DFT results

compound  system  method  remark  lower-bound log₁₀ uptake-rate ratio, TiN(100)/Si3N4, at 350 °C  upper limit of log10 of the uptake rate on TiN(100) over that on Si3N4 at 350 °C
TiN(100) (bare) vs. a-Si3N4 (NH2: 4.3 nm⁻², NH: 4.3 nm⁻²)  initial uptake of RuO4 after the inhibitor trimethoxy(phenyl)silane (100 Pa; a layer with a one-molecule gap in each cell wherever it stays), precursor gas at 10 Pa  transition-state theory on rev-vdW-DF2//r2SCAN+rVV10 (no better than guessing on published processes)  this method missed its lab check on sticking probabilities; first steps on ideal surfaces, not a film's selectivity; one patch of a glass that a learned potential made; the limits are for a further step that takes 1 s or no time; the slab has a lower form; this approach missed its lab check on selectivity; uptake on TiN(100) may be too high  7.8  10.1